Simulation summary

ωB97M-V/SMD//B3LYP-D4 gives the aqueous cleavage of the Si-O bond of Si(OH)3-OGe(OH)3 (a cluster model of SiGe's oxide) by HO2⁻ (keeping its O-O bond) (3 further explicit waters, etchant at 1 mol/L, associative path) (remark: this method missed its lab check) a gas-phase electronic part of the Gibbs energy barrier at 25 °C of 46.1 kJ/mol, a continuum solvation part of the Gibbs energy barrier at 25 °C of 5.5 kJ/mol, a zero-point part of the Gibbs energy barrier at 25 °C of 0.1 kJ/mol, a thermal enthalpy part of the Gibbs energy barrier at 25 °C of -2.2 kJ/mol and an entropic (-TΔS) part of the Gibbs energy barrier at 25 °C of 5.2 kJ/mol.